DFT results

Formula & Space group & Case & Theory & Remark & Result \\
\hline
Co$_{2}$CdO$_{3}$ & P3m1, no. 156 & - & LDA+U & not the ground state & density of states within about 0.2 eV of the Fermi energy 0.132 states/eV per atom; DOS spin polarization near E$_{F}$ -11.58 %; largest single-site spin moment (m$_{max}$) 2.569 μB \\
AuYBa$_{2}$O$_{6}$ & Fm$\bar{3}$m, no. 225 & - & r²SCAN & - & lowest q = 0 optical phonon frequency ν$_{opt}$ (minus sign if imaginary) 61.25 cm^-1; mean κ$_{lat}$ (T = 300 K) 6.068 W m-1 K-1; average κ$_{L}$ at 300 K (isotopically pure) 6.091 W m-1 K-1 \\
ScPt2Ga & P4/mmm & - & SCAN & - & mean atomic volume 15.9 A^3/atom \\
Al$_{4}$Ir$_{5}$RuMo$_{2}$ & I4/mmm, no. 139 & - & r²SCAN & - & mean atomic volume 13.8 A^3/atom \\
Ga$_{2}$InBPN$_{3}$ & Cm, no. 8 & - & HSE & - & theoretical lowest direct band-gap energy E$_{dir}$ 0.656 eV; hole effective mass m$_{h}$* harmonically averaged over directions 0.283 m_e \\
CdCu$_{3}$ & Pm$\bar{3}$m, no. 221 & - & HSE & doubtful: it includes the strain energy of another functional's geometry & ΔE$_{f}$ 0.04 eV per atom \\
Al2SnS & I-42d & - & PET-OMAD-S (machine-learned potential) & - & ΔE$_{f}$ -0.27 eV per atom \\
monoclinic AlNbO4 & C2/m & - & PET-MAD-S 1.6 (machine-learned potential) & - & mean atomic volume 11.8 A^3/atom \\
Cd$_{2}$MgS$_{3}$ & P3m1, no. 156 & biaxially strained by +2.4% in the (0001) plane & PET-OMAD-S (machine-learned potential) & - & strain energy E$_{s}$ 7.928 meV per atom; direction-averaged in-plane stress σ$_{ip}$ (positive for tension) 2.202 GPa \\
CuNiLuLa & Amm2, no. 38 & - & DFT-LDA & - & ΔE$_{f}$ -0.26 eV per atom \\
zinc-blende BeS & F-43m & -1% biaxial strain in the (110) plane & HSE & - & mean atomic volume 14.1 A^3/atom \\
AlBN$_{2}$ & Pmc2$_{1}$, no. 26 & biaxially strained by -2.4% in the (100) plane & HSE06+BSE & - & BSE refractive index at 589 nm 2.259 \\